Computed values

## V_Al on Al-terminated C2/m Al8Mo3(201), lowest-energy p(1×1) displacement pattern found for the top atoms, Miller indices for β = 101°
RPBE results
remark: not checked against measurements; its lowest form is 3 × Al vacancy plus 2 × Al adatom; a lower form of the defect may exist; may depend on the cell's size; this form of the face wouldn't be stable in equilibrium
effective formation energy (against the bulk, stoichiometric crystal at 300 °C): -0.15 eV

## CoSi2 [Fm-3m], V_Co-V_Si divacancy
r²SCAN results
remark: this method missed its lab check on diffusion in compounds
effective formation energy (stoichiometric crystal at 300 °C): 3.04 eV

## Mo3Si [Pm-3n], V_Mo-V_Si divacancy
RPBE results
remark: the same calculation in r2SCAN missed its lab check on diffusion in compounds
effective formation energy (stoichiometric crystal at 300 °C): 4.78 eV

## Au adatom on Al/Au-terminated fluorite AuAl2(110), unreconstructed surface
PBEsol results
remark: not checked against measurements; may depend on the cell's size; this ideal face wouldn't be stable in equilibrium
effective formation energy (against the bulk, stoichiometric crystal at 300 °C): -0.23 eV

## V_Si on the Si–Ti-terminated C49 TiSi2(001) surface, unreconstructed surface
RPBE results
remark: not checked against measurements; this ideal face wouldn't be stable in equilibrium
effective formation energy (against the bulk, stoichiometric crystal at 300 °C): 0.83 eV

## Ru adatom on the mixed Al/Ru-terminated Ru2Al3(112) surface (Os2Al3 structure), bulk-terminated, minimum-surface-energy termination
PBEsol results
remark: not checked against measurements; this ideal face wouldn't be stable in equilibrium; uses lower magnetic states in which it wasn't relaxed
effective formation energy (against the bulk, stoichiometric crystal at 300 °C): 1.16 eV

## Zr adatom on the Al/Zr-terminated L1_2-Al3Zr(111) surface, unreconstructed surface
RPBE results
remark: not checked against measurements; its lowest form is Zr on Al's site plus Al adatom; uses lower magnetic states in which it wasn't relaxed
effective formation energy (against the bulk, stoichiometric crystal at 300 °C): 2.32 eV

## the Si adatom on Si-terminated C40 TaSi2(10-11), top atoms shifted to the lowest form found in the cut's own cell
RPBE results
remark: not checked against measurements
effective formation energy (against the bulk, stoichiometric crystal at 300 °C): 0.18 eV

## Al4Ca [I4/mmm], Al on Ca's site paired with one Ca vacancy
r²SCAN results
remark: this method missed its lab check on diffusion in compounds
effective formation energy (stoichiometric crystal at 300 °C): 1.70 eV

## Si vacancy on Ni/Si-terminated fluorite NiSi2(331), bulk-terminated, minimum-surface-energy termination
PBEsol results
remark: not checked against measurements; which defect holds an off-stoichiometry is unsure; this ideal face wouldn't be stable in equilibrium
effective formation energy (against the bulk, stoichiometric crystal at 300 °C): 1.09 eV

## AlZr3 [Pm-3m], V_Zr-V_Al divacancy
PBEsol results
remark: the same calculation in r2SCAN missed its lab check on diffusion in compounds
effective formation energy (stoichiometric crystal at 300 °C): 4.25 eV

## AlCu [C2/m], Cu vacancy, cell_angle_beta 125
r²SCAN results
remark: this method missed its lab check on diffusion in compounds
effective formation energy (stoichiometric crystal at 300 °C): 0.41 eV

## the Al adatom on Al/Sc-terminated L12 Al3Sc(100), ideal cut, lowest-energy termination
PBEsol results
remark: not checked against measurements
effective formation energy (against the bulk, stoichiometric crystal at 300 °C): 1.28 eV

## NbSi2 [P6222], Nb interstitial
RPBE results
remark: not checked against measurements
effective formation energy (stoichiometric crystal at 300 °C): 5.67 eV

## Si adatom on the Ni/Si-terminated L1_2-Ni3Si(110) surface, bulk-terminated, minimum-surface-energy termination
PBEsol results
remark: not checked against measurements
effective formation energy (against the bulk, stoichiometric crystal at 300 °C): 1.11 eV

## the Pt adatom on Al/Pt-terminated fluorite PtAl2(110), ideal cut
RPBE results
remark: not checked against measurements; this ideal face wouldn't be stable in equilibrium
effective formation energy (against the bulk, stoichiometric crystal at 300 °C): 0.11 eV

## the Al vacancy on Al/Cu-terminated D513 Cu2Al3(10-10), ideal cut, lowest-energy termination
PBEsol results
remark: not checked against measurements; its lowest form is Cu vacancy plus Cu on Al's site; a lower form of the defect may exist; this ideal face wouldn't be stable in equilibrium
effective formation energy (against the bulk, stoichiometric crystal at 300 °C): 0.34 eV

## adatom of silicon on the Si-terminated (111) facet of RhSi (B20), bulk-terminated, minimum-surface-energy termination
PBEsol results
remark: not checked against measurements; this ideal face wouldn't be stable in equilibrium
effective formation energy (against the bulk, stoichiometric crystal at 300 °C): 0.93 eV

## RuSi [Pm-3m], Ru-Si divacancy
r²SCAN results
remark: this method missed its lab check on diffusion in compounds
effective formation energy (stoichiometric crystal at 300 °C): 1.22 eV

## TiAl2 [Cmmm], V_Al-V_Ti divacancy, cell chosen so that a < b
RPBE results
remark: the same calculation in r2SCAN missed its lab check on diffusion in compounds
effective formation energy (stoichiometric crystal at 300 °C): 2.73 eV

## Al vacancy on the Al-terminated (001) surface of D0_22 Al3Nb, bulk-terminated, minimum-surface-energy termination
r²SCAN results
remark: not checked against measurements; uses lower magnetic states in which it wasn't relaxed; this ideal face wouldn't be stable in equilibrium
effective formation energy (against the bulk, stoichiometric crystal at 300 °C): -0.25 eV

## VAl3 [I4/mmm], vanadium interstitial, D0_22 structure
PBEsol results
remark: not checked against measurements
effective formation energy (stoichiometric crystal at 300 °C): 4.76 eV

## single Rh adatom on the Al-terminated surface of the CsCl-type RhAl(210) slab, bulk-terminated, minimum-surface-energy termination
r²SCAN results
remark: not checked against measurements; uses lower magnetic states in which it wasn't relaxed
effective formation energy (against the bulk, stoichiometric crystal at 300 °C): 0.63 eV

## the Si adatom on Pd/Si-terminated Fe2P-type Pd2Si(10-10), ideal cut, lowest-energy termination
r²SCAN results
remark: not checked against measurements; the crystal distorts easily, so it may depend on the cell
effective formation energy (against the bulk, stoichiometric crystal at 300 °C): 0.65 eV